Substitutional S on the As site in zincblende AlAs (charge +1, atom: As with 4 Al at 2.44 to 2.48 Å, 4.0 Å from the defect) was studied in r2SCAN, where its As Bader charge q (ground state) equals -1.99 e and its Δq_Bader(As) relative to the pristine bulk equals 0.00 e. Substitutional Ir on the Ge site in argutite (GeO2) (charge 0, spin 1/2, about D2h symmetry, nucleus: Ge with 6 O at 1.86 to 1.92 Å, 2.92 Å from the atom with the most spin, mean of 2 alike) was studied in HSE06 (remark: the isotropic part lacks core polarization), where its germanium-73 hyperfine tensor eigenvalue closest to zero equals 2.19 MHz, its ⁷³Ge hyperfine principal value A2 (ordered by magnitude) equals 2.38 MHz and its germanium-73 hyperfine interaction along the principal axis of strongest coupling equals 2.43 MHz. Within LDA on r2SCAN+rVV10 geometries, a substrate-free Hf0.5Zr0.5O2 film 6 cation layers thick, cut parallel to the (101) plane of the tetragonal P42/nmc crystal (indexed on a 3.6 × 3.6 × 5.2 Å cell, Hf and Zr in alternate planes, 1×2 cell, bare) (remark: not checked against measurements; it may have no barrier to the lower form; only metastable) is found to have a surface energy γ (mean of both faces) of 1.42 J/m2, a total energy relative to the bulk m-phase (P21/c) of 418.3 meV per cation and an abs. face-to-face vacuum-level offset of 0.03 eV. A pair made of substitutional Zr on the Y site and substitutional Al on the Y site in cubic Y2O3 (charge 0, spin 1/2, on the Y site with 6 O at a mean 2.28 Å and the Y site with 6 O at a mean 2.28 Å, about C1 symmetry, nucleus: Al with 4 O at 1.82 to 1.86 Å, part of the defect, 3.26 Å from the atom with the most spin) was studied in HSE06 (remark: the isotropic part lacks core polarization), where its smallest-magnitude principal value of the ²⁷Al hyperfine tensor equals 34.8 MHz, its aluminum-27 A-tensor principal value ranked second by magnitude equals 35.2 MHz and its aluminum-27 A-tensor principal value with the largest magnitude equals 36.5 MHz. The etch reaction SrF2(s) + 2 Hacnac(g) → Sr(acnac)2(g) + 2 HF(g) (acnac = 4-iminopent-2-en-2-olate) of SrF2(s) (space group Fm-3m) was studied in RPBE//r2SCAN+rVV10 (remark: only r2SCAN+rVV10 has a lab check's verdict), where its overall reaction energy per atom removed equals 3.48 eV. O-covered Ta(110) at a coverage of 19.6 O atoms/nm², starting from the clean surface (0.92 nm² cell) was studied in rev-vdW-DF2//r2SCAN+rVV10 (remark: a rebuilt layer, which a real surface needn't reach; r2SCAN+rVV10 missed its lab check on level shifts), where its work function equals 4.41 eV and its change in surface work function compared with the surface before modification equals -0.52 eV. A free-standing 1 nm thick (111) film of Ni (space group Fm-3m) (5 atomic layers) was studied in RPBE on rescaled PBEsol geometries, where its maximum atomic magnetic moment equals 0.68 μ_B, its minimum atomic magnetic moment m_min (negative when opposite to the largest moment) equals 0.66 μ_B and its net magnetic moment per 5-atom cell (sum of atomic moments) equals 3.38 μ_B. t-PbZr0.5Ti0.5O3(001) (space group P4mm) between TiN(001) electrodes in short circuit (17 cation planes thick, ending in (Zr,Ti)O2, ordered alloy, rock-salt TiN strained to fit the film, abrupt single-domain model, planes counted from the interface that the polarization points away from) was studied in r2SCAN+rVV10 (remark: not checked against measurements; the electrode is strained by up to 5.5%), where its local density of states at the Fermi energy in cation plane 7 equals 0.024 per eV per cation, its local density of states at the Fermi energy in cation plane 8 equals 0.0024 per eV per cation, its local density of states at the Fermi energy in cation plane 9 equals 0.078 per eV per cation, its local density of states at the Fermi energy in cation plane 10 equals 0.0059 per eV per cation, its local density of states at the Fermi energy in cation plane 11 equals 0.19 per eV per cation and its local density of states at the Fermi energy in cation plane 12 equals 0.013 per eV per cation. Within PBEsol on r2SCAN geometries, Mo in solid solution in orthorhombic ZrSi2 (space group Cmcm, No. 63) (rich limits set by the pure elements or spontaneous vacancies, ignoring other compounds) (remark: not checked against measurements) is found to have an activation energy for interstitial diffusion at equilibrium under Zr-rich conditions, referenced to the most stable site of 3.64 eV and an activation energy for interstitial diffusion at equilibrium under Si-rich conditions, referenced to the most stable site of 4.68 eV. Within PBEsol ΔSCF on r2SCAN geometries, Y on Sn's site next to Y on Sn's site in α-SnO (space group P4/nmm) (charge +2, atom: O with 2 Y at 2.12 to 2.19 Å, 1 Sn at 2.20 Å and 1 O at 2.70 Å, part of the defect) (remark: such values missed their lab check) is found to have a ΔBE(O 1s) vs. defect-free bulk of -0.11 eV. Within CCSD(T)//ωB97X-D3(BJ), the abstraction Al(CH3)2Cl(g) + F(g) → Al(CH2)(CH3)Cl(g) + HF(g) (remark: the same calculation in ωB97M-V missed its lab check on activation energies; the saddle lies below the separated products) is found to have a ΔH‡(298 K) relative to separated reactants on the doublet surface of -184.2 kJ mol⁻¹. an adlayer of AlF on Rh(100) (1.16 nm² cell) was studied in optB88-vdW//rev-vdW-DF2 (remark: not checked against measurements), where its coverage-averaged adsorption energy at 12.0/nm², per adsorbate, negative when stable equals -3.61 eV and its coverage-averaged adsorption energy at 13.8/nm², per adsorbate, negative when stable equals -3.47 eV. Within HSE06 on r2SCAN geometries, an In atom (bonded to 6 O; 2.96 Å from the defect) at an O vacancy holding two H (charge 0; as two H on metals; the missing O was bonded to 1 In and 2 Ga; nearest metals Ga at 1.9 Å, Ga at 2.0 Å, In at 2.5 Å, In at 3.1 Å and In at 3.3 Å) in amorphous In-Ga oxide (In:Ga = 2:1) (remark: such values missed their lab check, which had only other elements; a learned potential made the glass) is found to have a C_Q(¹¹⁵In) of 197 MHz. An O atom (bonded to 4 Zn; 3.22 Å from the defect) at interstitial H (charge +1; as a hydroxyl; nearest metals Zn at 2.3 Å, Zn at 2.4 Å, Ga at 2.5 Å, Zn at 2.6 Å and Ga at 2.7 Å) in amorphous In-Ga-Zn-O (In:Ga:Zn = 1:3:6) was studied in LAK on r2SCAN geometries (remark: such values missed their lab check; a learned potential made the glass), where its C_Q(¹⁷O) equals -2.93 MHz. Within r2SCAN, a pair made of substitutional Ga on the Mg site and substitutional Al on the Mg site in cubic MgO (space group Fm-3m, No. 225) (charge 0, atom: O with 1 Al at 1.93 Å, 4 Mg at 1.97 to 2.34 Å and 1 Ga at 2.34 Å, 1.9 Å from the defect) is found to have an O Bader charge q (ground state) of -1.66 e and a Δq_Bader(O) relative to the pristine bulk of 0.01 e. Within harmonic transition-state theory on r2SCAN+rVV10//rev-vdW-DF2, the reaction HfH(cyclo[CCHCHCHCH])* → HfH* + cyclo[CCHCHCHCH]* on Hf/N-terminated HfN(100) (remark: the same calculation in rev-vdW-DF2 missed its lab check on barriers; DFT didn't follow the whole path) is found to have a lg(k_fwd/s⁻¹) at 200 °C of -10.7, a lg(k_fwd/s⁻¹) at 300 °C of -6.6, a lg(k_fwd/s⁻¹) at 400 °C of -3.7 and a log10 kb (s⁻¹ per site, unit coverages) at 300 °C of 7.7. AlSb (space group F-43m) doped with 2.7×10²⁰ cm⁻³ Te occupying 1.56% of the Sb sublattice (periodic array of neutral dopants, at the undoped r2SCAN+rVV10 lattice, no spin-orbit coupling) was studied in TASK on r2SCAN geometries (remark: not checked against measurements), where its EF − E_CBM equals 0.114 eV. Within HSE06, substitutional Sc on the Ti site in anatase TiO2 (net spin 1 μB at charge 0 and 0 μB at charge -1) (remark: the same atoms are lower as another defect; such values missed their lab check) is found to have an accepting-mode phonon energy ħΩ for charge state 0, along the 0/-1 configuration coordinate of 38 meV, a lattice relaxation energy in charge state -1, starting from the relaxed structure of charge state 0 of 1.49 eV, a Huang–Rhys factor S for relaxation in charge state -1 from the geometry of charge state 0 of 31, an accepting-mode phonon energy ħΩ for charge state -1, along the 0/-1 configuration coordinate of 43 meV and an emission FWHM at 0 K for electron capture in charge state 0 of 0.63 eV. Within r2SCAN on r2SCAN+rVV10 geometries, a slab model of the monoclinic HfO2 (001) surface (P21/c, free-standing, 6 cation layers) (2×1 cell, bare, doped with 1 Ba for Hf and 1 O vacancy per 53 Å² cell, dopants in the second cation layer) (remark: the same calculation in r2SCAN+rVV10 missed its lab check) is found to have a Ba segregation energy relative to the film center, negative if favourable of -1.400 eV per Ba. Within r2SCAN, an O atom (bonded to 4 Zn; 3.18 Å from the defect) at an O vacancy with one H 3.9 Å away (charge -1; as H on metal; the missing O was bonded to 1 In and 3 Zn; the metals nearest to the vacant site are Zn at 1.5 Å, Zn at 1.7 Å, Zn at 1.8 Å, Zn at 2.6 Å and Zn at 2.9 Å) in a-In-Zn-O (cation ratio In:Zn = 1:3) (remark: such values missed their lab check; a learned potential made the glass; metals trap two of the electrons, and in HSE06 such forms are almost never as stable as charge +1) is found to have a C_Q(¹⁷O) of 2.09 MHz and a quadrupole asymmetry parameter η of 0.15. Within rev-vdW-DF2, AlH(CH3) adsorbed on Al-terminated θ-CuAl2(001) precovered with 6.8 I per nm² (1.46 nm² cell) (remark: the surface itself rearranges) is found to have a nearest-neighbour H_ads–Al_surf distance of 1.75 Å, a d_Al–C of the adsorbed species of 1.96 Å, a d_C–H of the adsorbed species of 1.10 Å and a d_Al–H of the adsorbed species of 1.67 Å. Within PBEsol on r2SCAN geometries, interstitial H (3.3 Å into the electrode from the electrode's outer plane; nearest its centre are H at 0.0 Å, Ti at 1.8 Å and Ti at 1.8 Å) in a stack of m-phase ZrO2(010) film between TiN(001) contacts with 5.5 added oxygen atoms per square nanometer (remark: atoms' shifts narrowly missed their lab check; one small model of the interface; a lower structure may be missing) is found to have a mean initial-state Ti 2p core-electron binding energy shift (ΔCEBE) induced by the defect on 2 atoms lying 1.8 Å from its centre of -0.03 eV, a mean initial-state Ti 2p core-electron binding energy shift (ΔCEBE) induced by the defect on 2 atoms lying 1.9 Å from its centre of -0.01 eV, an initial-state contribution to the defect-induced N 1s binding-energy shift ΔEB, averaged over 2 atoms 2.0 Å from the defect center (algebraically lower of 2 distinct shifts at that distance) of -0.06 eV, a defect-induced N 1s core-level binding energy shift (initial-state approximation, mean of 2 atoms at 2.0 Å from the defect centre, higher-valued of 2 groups there) of 0.01 eV, a mean initial-state N 1s core-electron binding energy shift (ΔCEBE) induced by the defect on 2 atoms lying 3.4 Å from its centre of -0.01 eV and a mean initial-state Ti 2p core-electron binding energy shift (ΔCEBE) induced by the defect on 3 atoms lying 3.5 Å from its centre of 0.04 eV. Within a mean-field microkinetic model on r2SCAN+rVV10//rev-vdW-DF2 (worse than guessing on published processes), thermal ALD of W on W(110) from W(C6H6)2, then O2, then H2 (doses: 10 Pa for 2 s then 100 Pa for 10 s then 100 Pa for 10 s, with 5 s purges) (remark: this model missed its lab check; the model has no sink for the precursor's carbon, so any that stays limits growth; saturation is unsure, as dense layers rebuild the surface; no growth of W, with solid W17O47 favoured; that may be false, as this functional puts deposition too far uphill; the lack of growth may be false, as a ligand can't leave in the model) is found to have a net areal density of W atoms added per cycle at 100 °C of 0.00 atoms/nm², a net areal density of W atoms added per cycle at 200 °C of 0.00 atoms/nm² and a net areal density of W atoms added per cycle at 300 °C of 0.00 atoms/nm². An O atom (bonded to 3 Hf at 1.99 to 2.07 Å; 3.7 Å from the defect's centre; 3.3 Å into the amorphous HfO2 from the other interface) at an O vacancy (charge 0; 5.5 Å into the amorphous HfO2 from the interface) in a stack of amorphous HfO2 film on amorphous SiO2 was studied in r2SCAN ΔSCF on HSE06 geometries (remark: atoms' shifts narrowly missed their lab check; one small model of the interface), where its O 1s binding energy shift relative to the average inside the defect-free amorphous HfO2 equals -0.39 eV.